DFT results

β-Si₃N₄ (0001) surface without adsorbates, C atom (bonded to N and 3 C) of intact adsorbed Ta(NtBu)(NEt2)3, adsorbed at an areal density of 0.67/nm² by PBEsol ΔSCF on r2SCAN+rVV10 geometries (remark: not checked against measurements; the surface is metastable, as it has a lower form) → core-level C 1s binding-energy shift (relative to C bonded to N and 3 C in gaseous Ta(NtBu)(NEt2)3) 0.99 eV
hydroxylated monoclinic ZrO₂ (1̄11) facet with 4.5 μ-OH groups per nm², C atom (bonded to 3 H and Si; one of 3 alike) of intact adsorbed SiMe3(OEt), adsorbed at an areal density of 0.75/nm² by r2SCAN ΔSCF on r2SCAN+rVV10 geometries (remark: not checked against measurements; a bond of the surface opens) → core-level C 1s binding-energy shift (relative to C bonded to 3 H and Si in gaseous SiMe3(OEt)) -0.23 eV, initial-state part of the C 1s shift (relative to C bonded to 3 H and Si in gaseous SiMe3(OEt)) 0.91 eV, final-state (screening) part of the C 1s shift (relative to C bonded to 3 H and Si in gaseous SiMe3(OEt)) -1.14 eV
cubic diamond (C), substitutional vanadium dopant, charge +1, atom: C with 4 C at 1.53 to 1.57 Å and 1 V at 2.15 Å, 2.2 Å from the defect by PBEsol ΔSCF on r2SCAN geometries (remark: such values missed their lab check; one k-point can split like atoms by about 0.3 eV) → C 1s binding energy shift with respect to the pristine bulk 1.41 eV
4H-SiC/SiO₂ heterostructure formed on the polar faces, C atom (bonded to 3 Si at 1.79 to 1.80 Å; 2.3 Å from the defect's centre; 1.0 Å into the 4H-SiC from the interface at the Si face (0001) of 4H-SiC) at a Si vacancy with added 3 H (charge -1; 3.4 Å into the 4H-SiC from the interface at the Si face (0001) of 4H-SiC) in a stack by PBEsol ΔSCF on HSE06 geometries (remark: atoms' shifts narrowly missed their lab check; one small model of the interface) → EB(C 1s) − ⟨EB⟩(C 1s inside defect-free 4H-SiC) -1.71 eV, initial-state component of the C 1s binding-energy shift, referenced to the average peak position inside pristine 4H-SiC -1.78 eV, C 1s final-state shift with respect to the mean line in the interior of pristine 4H-SiC 0.07 eV
(101) face of alpha-cristobalite SiO₂ carrying 4.9 hydroxyls per square nanometre as single silanols, C atom (in a molecule with no bond to the surface; bonded to 3 H and C; one of 3 alike) of intact adsorbed tBuNH2, adsorbed at an areal density of 0.61/nm² by r2SCAN ΔSCF on r2SCAN+rVV10 geometries (remark: not checked against measurements) → core-level C 1s binding-energy shift (relative to C bonded to 3 H and C in gaseous tBuNH2) 0.06 eV, initial-state part of the C 1s shift (relative to C bonded to 3 H and C in gaseous tBuNH2) 0.63 eV, final-state (screening) part of the C 1s shift (relative to C bonded to 3 H and C in gaseous tBuNH2) -0.57 eV
4H-SiC slab with a bare (112̄0) face, C atom (in C5H7O2; bonded to O and 3 C; one of 2 alike) of reacted acetylacetone (enol) (split into C5H7O2 (on C and Si) and H (on C)), adsorbed at an areal density of 0.93/nm² by HSE06 ΔSCF on r2SCAN+rVV10 geometries (remark: not checked against measurements; other products may be lower) → C 1s XPS binding-energy shift w.r.t. C bonded to O and 2 C in gas-phase 2,4-pentanedione (Hacac), bond lengths C-O 1.25 Å and C-C 1.43 to 1.50 Å -1.88 eV
bare wurtzite ZnO(101̄0) surface, C atom (in C4H10N; bonded to 2 H, N and C; one of 2 alike) of the adsorbed product of the step SiH2(NEt2)2 → SiH2(NEt2)* + NEt2*, adsorbed at an areal density of 0.75/nm² by HSE06 ΔSCF on r2SCAN+rVV10 geometries (remark: not checked against measurements; the product may have lower forms) → ΔBE C 1s vs. C bonded to 2 H, N and C in SiH2(NEt2)2(g) -0.98 eV
bare Ir(111), C atom (bonded to H and 2 C) of intact adsorbed HfCp(NMe2)3, coverage 0.98 per nm² by RPBE ΔSCF on r2SCAN+rVV10 geometries (remark: not checked against measurements; partly dissociated, with a bond stretched by over 18%) → core-level C 1s binding-energy shift (relative to C bonded to H, 2 C and Hf in gaseous HfCp(NMe2)3, after adding the adsorbate-free surface's work function) -0.70 eV